First-principles data

crystal  space group  case  functional  remark  result
bare TiN(100)  -  reaction HfCp2Cl2 → C10H9Cl2Hf* + H* (by C-H scission, with the H going to the surface's N; HfCp2Cl2 = dichlorobis(cyclopentadienyl)hafnium), 1.16 nm² cell  RPBE//r²SCAN+rVV10  r2SCAN+rVV10 missed its lab check on barriers  activation barrier relative to the adsorbed state 1.27 eV; E_TS relative to the separated reactants 1.49 eV
amorphous WO3 with 4.1 OH per nm² (a model of tungsten's native oxide)  -  reaction [C2H3O2]* + Ru(EtCp)2 → EtCp* + [C2H3O2]Ru(EtCp) (Ru(EtCp)2 = bis(ethylcyclopentadienyl)ruthenium) at a full inhibitor layer of acetic acid (bound by AcOH + OH* → C2H3O2* + H2O; 3.4 per nm²), less one molecule per cell,, 1.46 nm² cell, gas at 10 Pa  transition-state theory on r²SCAN+rVV10  not checked against measurements; a higher saddle may lie on the way; an inhibitor lifts off the surface, over an unknown barrier; from a constrained structure, not a true saddle; its electronic state is in doubt; may be too low, as electrons probably enter the slab's coarsely sampled conduction band; one patch of a glass that a learned potential made; with estimated vibrations  log10 of the net rate per site in s⁻¹ at 150 °C, ignoring competing reactions -31.6; log10 of the net rate per site in s⁻¹ at 250 °C, ignoring competing reactions -25.0; log10 of the net rate per site in s⁻¹ at 350 °C, ignoring competing reactions -20.4
α-cristobalite SiO₂ (101) with silanol number α_OH = 4.9 nm⁻² (single silanols)  -  Si atom (in Cl3Si; bonded to 3 Cl, and to O of the surface) of the adsorbed product of the step O-SiMe3* + SiCl4 → O-SiCl3* + SiMe3Cl (earlier: SiMe3(NMe2) binds at O-H and loses NMe2 as HNMe2), coverage 0.61 per nm²  HSE06 ΔSCF on r²SCAN+rVV10 geometries  its lab check passed, but had no case like this; the product may have lower forms  Si 2p3/2 core-electron binding energy (CEBE) from the adsorbate-free substrate's vacuum level on a scale anchored to one measured line 109.66 eV; Si 2p3/2 binding energy shift relative to the substrate peak 0.97 eV
diamond cubic Si  No. 227  substitutional In dopant (In_Si), charge 0, spin 1/2, about Cs symmetry, nucleus: Si with 4 Si at 2.34 to 2.36 Å, 6.16 Å from the atom with the most spin  DD-PBE0 on HSE06 geometries  the cell is far too small for this state; the isotropic part lacks core polarization  ²⁹Si Fermi contact term -1.35 MHz; A_dip(²⁹Si) (A∥ = A_iso + 2A_dip) -2.68 MHz